Calculated properties

At the r2SCAN with spin–orbit coupling level, SrRhCu3 [Cmcm] shows a Rh orbital magnetic moment (spin quantization axis along a) of 0.043 μB and an orbital magnetic moment of rhodium with spins along the b axis of 0.045 μB.

At the r2SCAN with spin–orbit coupling level, Rh$_{2}$Pt$_{5}$ intermetallic [C2/m] shows an orbital moment μ$_{L}$ of Rh with magnetisation parallel to [2 0 $\bar{1}$] of 0.027 μB and an orbital magnetic moment of rhodium with spins along the b axis of 0.045 μB.

According to r2SCAN with spin–orbit coupling, FeZn5 [Cmmm] has a Fe orbital magnetic moment (spin quantization axis along a) of 0.054 μB and an orbital magnetic moment of iron with spins along the b axis of 0.063 μB.

According to r2SCAN with spin–orbit coupling, CrTi4Se8 [R-3m] has an orbital magnetic moment of chromium with spins along c of -0.014 μB and a Cr orbital magnetic moment (spin quantization axis along a) of -0.002 μB.

According to r2SCAN with spin–orbit coupling, manganese thiophosphate [P2$_{1}$/c] has an orbital magnetic moment of manganese with spins along the b axis of 0.006 μB and a Mn orbital moment for magnetization along [1 0 −0.26] of 0.005 μB.

At the r2SCAN with spin–orbit coupling level, NbMnRh2 [Pmmn] shows an orbital magnetic moment of manganese with spins along c of 0.021 μB, an orbital magnetic moment of rhodium with spins along c of 0.011 μB and an orbital magnetic moment of manganese with spins along the b axis of 0.013 μB.

At the r2SCAN with spin–orbit coupling level, NbCrB$_{4}$ (niobium chromium boride) [P6/mmm] shows an orbital magnetic moment of chromium with spins along c of -0.001 μB and a Cr orbital magnetic moment (spin quantization axis along a) of -0.013 μB.

According to r2SCAN with spin–orbit coupling, Fe$_{3}$Ir intermetallic [I4/mmm] has an orbital magnetic moment of iridium with spins along c of 0.068 μB and an Ir orbital magnetic moment (spin quantization axis along a) of 0.103 μB.

At the r2SCAN with spin–orbit coupling level, RuPd$_{4}$ intermetallic [I4/m] shows an orbital magnetic moment of ruthenium with spins along c of 0.089 μB, an orbital moment μ$_{L}$ of Ru with magnetisation parallel to [210] of 0.095 μB and an orbital moment μ$_{L}$ of Pd with magnetisation parallel to [210] of 0.012 μB.

According to r2SCAN with spin–orbit coupling, MnPd$_{5}$P (manganese palladium phosphide) [P4/mmm] has an orbital magnetic moment of manganese with spins along c of 0.014 μB and a Mn orbital magnetic moment (spin quantization axis along a) of 0.014 μB.

At the r2SCAN with spin–orbit coupling level, Hf$_{2}$VFe$_{3}$ intermetallic [R$\bar{3}$m] shows an orbital magnetic moment of vanadium with spins along c of -0.075 μB, an orbital magnetic moment of iron with spins along c of 0.045 μB and a Hf orbital magnetic moment (spin quantization axis along a) of -0.024 μB.

At the r2SCAN with spin–orbit coupling level, Ta6MoFe5 [Cmmm] shows an orbital magnetic moment of molybdenum with spins along c of -0.014 μB and an orbital magnetic moment of molybdenum with spins along the b axis of -0.011 μB.